{"compound": "Ga2SrTe4", "space_group": "Cccm", "system": "Sr-site Ba, 1 out of 4", "method": "r²SCAN+SOC", "remark": "doubtful: it includes the strain energy of another functional's geometry", "substitution energy [eV]": -0.4}